| compound | symmetry | case | theory | result |
|---|---|---|---|---|
| TiNb2RuN4 | P-3m1 | - | DFT (PBEsol) | average volume per atom 10 Å^3/atom |
| K2NaH2F | Cm | -1.2% biaxial strain in the (001) plane | GW (G0W0@r2SCAN) | calculated electronic band gap 6.3 eV |
| ordered NbW0.5Mo0.5 | Pmmm | - | DFT (PBEsol) | vt (polycrystal) 2.705 km s⁻¹; θD from the mean sound velocity 356.4 K |
| WRu4Al3 | I4/mmm | -1.5% uniaxial strain along [100] | DFT (r2SCAN) | minimum optical phonon frequency ω_min at the Γ point (imaginary modes negative) 140.4 cm-1 |